the gas-phase dissociation BH2F⁺ → BH2⁺ + F was studied in ωB97M-V//ωB97X-D3(BJ) (remark: not checked against measurements), where its reaction energy for dissociation at 0 K equals 3.64 eV.
the gas-phase dissociation Ni(CO)2(NCMe)⁻ → Ni(CO)2⁻ + MeCN (NCMe: acetonitrile) was studied in ωB97M-V//ωB97X-D3(BJ) (remark: not checked against measurements; the double hybrid and the other functionals disagree), where its reaction energy for dissociation at 0 K equals 0.50 eV.
the gas-phase dissociation HtBu-amd⁺ → CH3C(NH)NC(CH3)3⁺ (rearranged) + tBu (parent molecule: N,N'-di-tert-butylacetamidine) was studied in ωB97M-V//ωB97X-D3(BJ) (remark: not checked against measurements), where its reaction energy for dissociation at 0 K equals 1.15 eV.
Within ωB97M-V//ωB97X-D3(BJ), the gas-phase reaction ReO2Cl⁻ → ReO2 + Cl⁻ (remark: not checked against measurements) is found to have a reaction energy for dissociation at 0 K of 3.72 eV.
Within ωB97M-V//ωB97X-D3(BJ), the gas-phase dissociation MoCp(allyl)(CO)2⁺ → MoCp(allyl)(CO) + CO⁺ (remark: not checked against measurements; a ground state's spin is unsure) is found to have a reaction energy for dissociation at 0 K of 9.45 eV.
the gas-phase reaction RuOI2⁻ → RuOI + I⁻ was studied in ωB97M-V//ωB97X-D3(BJ) (remark: not checked against measurements; unsure, as CCSD(T) disagrees; a ground state's spin is unsure), where its reaction energy for dissociation at 0 K equals 2.63 eV.
Within ωB97M-V//ωB97X-D3(BJ), the gas-phase dissociation GeOF2⁺ → GeOF⁺ + F (remark: not checked against measurements) is found to have a reaction energy for dissociation at 0 K of 3.41 eV.
Within ωB97M-V//ωB97X-D3(BJ), the gas-phase dissociation GeH3F⁺ (rearranged) → GeH2F + H⁺ (remark: not checked against measurements) is found to have a reaction energy for dissociation at 0 K of 6.94 eV.
Within ωB97M-V//ωB97X-D3(BJ), the gas-phase reaction FeOF⁻ → FeO + F⁻ (remark: not checked against measurements) is found to have a reaction energy for dissociation at 0 K of 4.12 eV.
Within ωB97M-V//ωB97X-D3(BJ), the gas-phase reaction NbCl4(NCO)⁻ → NbCl3(NCO) + Cl⁻ (remark: not checked against measurements) is found to have a reaction energy for dissociation at 0 K of 2.66 eV.
the gas-phase dissociation InMe3(OH2)⁺ → InMe2(OH2)⁺ + CH3 was studied in ωB97M-V//ωB97X-D3(BJ) (remark: not checked against measurements), where its reaction energy for dissociation at 0 K equals 0.42 eV.
Within ωB97M-V//ωB97X-D3(BJ), the gas-phase dissociation hfac⁺ (rearranged) → CF3C(O)CHCO⁺ + CF3 (parent molecule: the neutral radical of the hexafluoroacetylacetonato ligand) (remark: not checked against measurements; the ion is at best metastable) is found to have a reaction energy for dissociation at 0 K of 1.24 eV.
Within ωB97M-V//ωB97X-D3(BJ), the gas-phase dissociation ZnEt2(NH3)⁺ → ZnEt2⁺ + NH3 (remark: not checked against measurements) is found to have a reaction energy for dissociation at 0 K of 1.30 eV.
Within ωB97M-V//ωB97X-D3(BJ), the gas-phase dissociation Zr(SiMe3)Cl3⁺ → Zr(SiMe3)Cl2⁺ (rearranged) + Cl (remark: not checked against measurements) is found to have a reaction energy for dissociation at 0 K of 3.51 eV.
the gas-phase dissociation IrCp(CO)(PH3)⁺ → IrCp(PH3)⁺ + CO was studied in ωB97M-V//ωB97X-D3(BJ) (remark: not checked against measurements; far from the other functionals), where its reaction energy for dissociation at 0 K equals 2.40 eV.
Within ωB97M-V//ωB97X-D3(BJ), the reaction TiF3(NH3)⁺(g) → TiF2(NH3)(g) + F⁺(g) (remark: not checked against measurements) is found to have a reaction energy for dissociation at 0 K of 16.22 eV.
Within ωB97M-V//ωB97X-D3(BJ), the SiF2⁺ + I dissociation pathway of isolated SiF2I⁺ (remark: not checked against measurements) is found to have a reaction energy for dissociation at 0 K of 3.65 eV.
Within ωB97M-V//ωB97X-D3(BJ), the gas-phase dissociation WF2(OH)⁻ → WF(OH)⁻ + F (remark: not checked against measurements) is found to have a reaction energy for dissociation at 0 K of 5.57 eV.
Within ωB97M-V//ωB97X-D3(BJ), the gas-phase dissociation Ir(CO)(PMe3)⁺ → Ir(CO) + PMe3⁺ (remark: not checked against measurements; includes a large, rough spin-orbit shift) is found to have a reaction energy for dissociation at 0 K of 3.29 eV.
Within ωB97M-V//ωB97X-D3(BJ), the gas-phase dissociation SiMe2(SMe)⁻ → SiMe(SMe)⁻ + CH3 (remark: not checked against measurements) is found to have a reaction energy for dissociation at 0 K of 3.06 eV.
the reaction IrF2(OH)⁺(g) → IrF(OH)(g) + F⁺(g) was studied in ωB97M-V//ωB97X-D3(BJ) (remark: not checked against measurements), where its reaction energy for dissociation at 0 K equals 10.91 eV.
the gas-phase dissociation TeHMe⁻ (in loosely held pieces) → TeMe⁻ + H was studied in ωB97M-V//ωB97X-D3(BJ) (remark: not checked against measurements; the ion is at best metastable), where its reaction energy for dissociation at 0 K equals 0.92 eV.
the gas-phase dissociation SnCl3Br⁺ → SnCl3 + Br⁺ was studied in ωB97M-V//ωB97X-D3(BJ) (remark: not checked against measurements), where its reaction energy for dissociation at 0 K equals 3.85 eV.
Within ωB97M-V//ωB97X-D3(BJ), the gas-phase dissociation ZnEt2(SMe2)⁺ → ZnEt(SMe2) + C2H5⁺ (remark: not checked against measurements) is found to have a reaction energy for dissociation at 0 K of 3.66 eV.
Within ωB97M-V//ωB97X-D3(BJ), the gas-phase dissociation MoCpH(CO)2⁻ → MoH(CO)2⁻ + Cp (remark: not checked against measurements; a ground state's spin is unsure) is found to have a reaction energy for dissociation at 0 K of 4.60 eV.
Within ωB97M-V//ωB97X-D3(BJ), the gas-phase dissociation Zn(OH)(hfac)⁻ → Zn(OH)⁻ + hfac (hfac: hexafluoroacetylacetonato) (remark: not checked against measurements) is found to have a reaction energy for dissociation at 0 K of 4.73 eV.
Within ωB97M-V//ωB97X-D3(BJ), the gas-phase dissociation V(OH)4⁻ → V(OH)3⁻ + OH (remark: not checked against measurements) is found to have a reaction energy for dissociation at 0 K of 4.42 eV.
Within ωB97M-V//ωB97X-D3(BJ), the gas-phase dissociation Co(CO)(NO)(PH3)⁻ → Co(CO)(NO)⁻ + PH3 (remark: not checked against measurements; spin-contaminated) is found to have a reaction energy for dissociation at 0 K of 0.51 eV.
Within ωB97M-V//ωB97X-D3(BJ), the gas-phase dissociation TiCp(NH2)⁺ → Ti(NH2)⁺ + Cp (remark: not checked against measurements; unsure, as CCSD(T) disagrees) is found to have a reaction energy for dissociation at 0 K of 4.54 eV.
Within ωB97M-V//ωB97X-D3(BJ), the SbBr⁺ + H dissociation pathway of isolated SbHBr⁺ (remark: not checked against measurements) is found to have a reaction energy for dissociation at 0 K of 2.38 eV.
Within ωB97M-V//ωB97X-D3(BJ), the gas-phase dissociation AlH2(hmds)⁻ → AlH(hmds)⁻ + H (hmds: bis(trimethylsilyl)amido) (remark: not checked against measurements) is found to have a reaction energy for dissociation at 0 K of 2.46 eV.
Within ωB97M-V//ωB97X-D3(BJ), loss of CF3CO⁺ from gaseous (CF3CO)2O⁺ to leave neutral CF3CO2 (parent molecule: trifluoroacetic anhydride) (remark: not checked against measurements) is found to have a reaction energy for dissociation at 0 K of 1.31 eV.